DFT results

Task: estimate the GGA-PBE result for Si3B4O12 (P1, triclinic).
Answer: enthalpy of formation -2.5 eV atom⁻¹